Q: What does r²SCANh give for Sc2 Se2 Te1 in #71?
A: The calculated minimum direct band gap is 2.11 eV, the calculated density is 4.61 g cm⁻³ and the ΔE vs. competing phases is 30 meV atom⁻¹.

Task: estimate the r2SCAN meta-GGA result for the V-W-Sn compound V₂W₃Sn in #129.
Answer: calculated density 12.70 g cm⁻³, ΔE vs. competing phases 115 meV atom⁻¹, E_coh 6.07 eV atom⁻¹ and total DOS at the Fermi energy 0.56 per eV per atom

Q: What does r²SCAN+rVV10 give for potassium scandium sulfide (KSc₃S₅) in #11?
A: The average volume per atom is 23 Å3/atom.

Task: estimate the r²SCAN+rVV10 result for the (130) facet of As1 B2 P1 in #26.
Answer: specific surface energy 1.7 J/m2

Q: What does r²SCAN, with faces that a learned potential relaxed and DFT didn't give for silver nickel oxide (AgNiO₂) in #1?
A: The formation energy of a 5 nm nanoparticle from MLIP-relaxed slabs (no DFT relaxation) is -0.642 eV atom⁻¹.

Q: What does r2SCAN meta-GGA give for the Hf-Zr-Ni compound Hf₃ZrNi₄ in #44?
A: The rms Fermi velocity is 3.96 10⁵ m/s, the plasma frequency along the a axis is 3.04 eV, the ωp,b is 4.22 eV and the Drude plasma frequency for E ∥ c is 3.47 eV.

Q: What does r2SCAN meta-GGA give for the (021) facet of cesium silver bismuth fluoride (CsAg₇Bi₈F₃₂) in #71?
A: The ionization potential (IP) is 6.2 eV.

Task: estimate the r2SCAN meta-GGA result for the (001) facet of Ge1 Sb1 Zr6 in #81.
Answer: vacuum work function 3.3 eV